Formula	System	Functional	Remark	Initial-state contribution to the In 1s binding energy shift from the average over In atoms in the defect-free film [eV]	Initial-state In 1s core-level binding energy shift relative to the same atom in the defect-free structure [eV]
amorphous In$_{2}$O$_{3}$	In atom (bonded to 4 O; to 5 O without the defect; 3.61 Å from the defect) at an O vacancy holding one H (charge -1; as H on metal; the missing O was bonded to 3 In; nearest metals In at 1.7 Å, In at 1.9 Å, In at 2.2 Å, In at 3.3 Å and In at 3.7 Å)	r2SCAN	not checked against measurements; a learned potential made the glass; the structure isn't a minimum in HSE06; it may ionize in a larger cell; metals trap two of the electrons, and in HSE06 such forms are almost never as stable as charge +1; without the cell's charged background, about 0.2 eV higher per unit of positive charge; with the core hole its sign may differ	0.38	0.17